Simulation summary

Task: estimate the r²SCAN+rVV10 result for Th8C (space group Fm-3m).
Answer: modulus of elasticity in shear 28 GPa and E 71 GPa

Task: estimate the r²SCAN+rVV10 result for Zn3Se3·8H2O (space group P2_1, #4).
Answer: volume per atom 11 Å^3/atom